{"compound": "[Au(C5H7O2)(OH)(H2O)2]⁺ cation in water", "system": "square planar, singlet, ligand bound by 1 C; ligand, in any protonation state: acetylacetonate", "method": "ωB97M-V/SMD//B3LYP-D4 with no outer waters", "Au–C(ligand) Wiberg bond index": 0.65, "bond order between gold and coordinated OH⁻ from Wiberg analysis": 0.53, "lowest Au–H2O bond order (Wiberg)": 0.17, "maximum gold–water bond order (Wiberg)": 0.28}